1. orthorhombic NbV (space group Cmmm), biaxially strained by +2.4% in the (010) plane, cell otherwise fixed: MACE-MPA-0 (machine-learned potential) energy difference ΔE with respect to the unstrained lattice 18.64 meV/atom, direction-averaged in-plane stress σip (positive for tension) 7.143 GPa
2. trigonal MnNiAs₂ (space group P3̄m1), (0001) in-plane biaxial strain of -2.4%: MACE-MPA-0 (machine-learned potential) (remark: not the ground state) energy difference ΔE with respect to the unstrained lattice 10.44 meV/atom, direction-averaged in-plane stress σip (positive for tension) -3.916 GPa
3. hexagonal HfRhGe (space group P6̄2m), uniaxially strained by +1% along [0001]: MACE-MPA-0 (machine-learned potential) energy difference ΔE with respect to the unstrained lattice 0.696 meV/atom, uniaxial stress (tension positive) 1.357 GPa
4. trigonal In₃GaTe₂Se₂ (space group P3m1), (0001) in-plane biaxial strain of +2.4%: DFT-LDA energy difference ΔE with respect to the unstrained lattice 7.880 meV/atom, direction-averaged in-plane stress σip (positive for tension) 1.675 GPa
5. tetragonal CoNiSi₄ (space group P4/mmm), (001) in-plane biaxial strain of -1.5%: CHGNet 0.3.0 (machine-learned potential) energy difference ΔE with respect to the unstrained lattice 2.194 meV/atom, direction-averaged in-plane stress σip (positive for tension) -1.732 GPa
6. orthorhombic PHF₂ (space group P2₁2₁2₁), (001) in-plane biaxial strain of -2.25%: PET-OMat-S+D3(BJ) (machine-learned potential) energy difference ΔE with respect to the unstrained lattice 1.244 meV/atom, direction-averaged in-plane stress σip (positive for tension) -0.709 GPa
7. TiSnTeSSe₂, sheet, in-plane strain: +2%, biaxial: PET-MAD-S 1.6+D3(BJ) (machine-learned potential) energy difference ΔE with respect to the unstrained lattice 6.972 meV/atom, average in-plane stress σ2D (+ tensile, − compressive) 1.346 N/m
8. orthorhombic ScFeRh (space group Imma), (001) in-plane biaxial strain of -3%: DFT (PBE) (remark: doubtful) energy difference ΔE with respect to the unstrained lattice 19.22 meV/atom
9. monoclinic GeSiN₂O (space group P2₁), (001) in-plane biaxial strain of +2.4%: PET-OMat-S (machine-learned potential) energy difference ΔE with respect to the unstrained lattice 12.10 meV/atom, direction-averaged in-plane stress σip (positive for tension) 5.923 GPa
10. B20 OsSi, (111) in-plane biaxial strain of +2%: r2SCAN meta-GGA energy difference ΔE with respect to the unstrained lattice 16.15 meV/atom, direction-averaged in-plane stress σip (positive for tension) 9.280 GPa
11. hexagonal close-packed Zn, uniaxially strained by -2% along [0001]: PBE+D3(BJ) (remark: doubtful) energy difference ΔE with respect to the unstrained lattice 2.397 meV/atom
12. β-Ge₃N₄, (0001) in-plane biaxial strain of +1%: DFT (PBEsol) energy difference ΔE with respect to the unstrained lattice 3.129 meV/atom, direction-averaged in-plane stress σip (positive for tension) 3.993 GPa